Computed values

[PBE0-D3(BJ)//ωB97X-D3(BJ)] gas-phase dissociation tBuOH → CH3C(CH2)(CH3)OH + H, parent molecule: tert-butanol (remark: not checked against measurements): bond dissociation energy at 0 K = 4.19 eV
[B2GP-PLYP-D3(BJ)//ωB97X-D3(BJ)] the gas-phase dissociation Al(CF3) → Al + CF3 (remark: not checked against measurements): bond dissociation energy at 0 K = 3.00 eV
[r²SCAN-D4//ωB97X-D3(BJ)] gas-phase dissociation n-C5H12 → nBu + CH3, parent molecule: pentane (remark: not checked against measurements): bond dissociation energy at 0 K = 3.39 eV
[PBE0-D3(BJ)//ωB97X-D3(BJ)] gas-phase CF3CO fragmentation yielding CF3 and CO, parent molecule: trifluoroacetyl radical (remark: not checked against measurements): bond dissociation energy at 0 K = 0.46 eV
[ωB97M-V//ωB97X-D3(BJ)] gas-phase dissociation Si(tBu)F3 → SiF3 + tBu (remark: not checked against measurements): bond dissociation energy at 0 K = 3.99 eV
[CCSD(T)//ωB97X-D3(BJ)] gas-phase dissociation SiMe2F2 → SiMe2F + F (remark: not checked against measurements): bond dissociation energy at 0 K = 7.06 eV
[CCSD(T)//ωB97X-D3(BJ)] gas-phase dissociation AlMe(OH2) → Al(OH2) + CH3 (remark: not checked against measurements; a structure keeps a stray imaginary mode): bond dissociation energy at 0 K = 3.00 eV
[PBE0-D3(BJ)//ωB97X-D3(BJ)] gas-phase dissociation ZrCl2(OtBu) → ZrCl2 + OtBu (remark: not checked against measurements): bond dissociation energy at 0 K = 5.25 eV
[PBE0-D3(BJ)//ωB97X-D3(BJ)] gas-phase dissociation AlMe3(NCMe) → AlMe3 + MeCN, NCMe: acetonitrile (remark: not checked against measurements): bond dissociation energy at 0 K = 0.74 eV
[PBE0-D3(BJ)//ωB97X-D3(BJ)] reaction TiCl2Br(g) → TiCl2(g) + Br(g) (remark: not checked against measurements): bond dissociation energy at 0 K = 3.81 eV
[r²SCAN-D4//ωB97X-D3(BJ)] gas-phase TiCl3(NSi2H6) fragmentation yielding TiCl3 and NSi2H6 (remark: not checked against measurements): bond dissociation energy at 0 K = 3.82 eV
[B2GP-PLYP-D3(BJ)//ωB97X-D3(BJ)] the gas-phase dissociation TiF(NH3) → TiF + NH3 (remark: not checked against measurements; a ground state's spin is unsure): bond dissociation energy at 0 K = 0.94 eV